Computed values

Compound & Space group & Method & Calculated direct–fundamental quasiparticle gap difference (G₀W₀, electron–hole interaction neglected) [eV] \\
\hline
NaIn$_4$Br$_5$ (sodium indium bromide) & Amm2 & G0W0@r2SCAN & 0.04 \\
LiO$_3$P & Cc & G0W0@r2SCAN & 0.00 \\
Ba$_3$Cl$_2$Se$_2$ & R$\bar{3}$m & G0W0@r2SCAN & 0.20 \\
scheelite O$_4$SrW & I4$_1$/a & G0W0@r2SCAN & 0.00 \\
Rb$_2$KInH$_6$ (rubidium potassium indium hydride) & Fm$\bar{3}$m & G0W0@r2SCAN & 0.32 \\
BGaO$_8$P$_2$ & I$\bar{4}$ & G0W0@r2SCAN & 0.05 \\
O$_6$P$_2$Zn & C2 & G0W0@r2SCAN & 0.30 \\
BS$_3$Y & Pna2$_1$ & G0W0@r2SCAN & 0.06 \\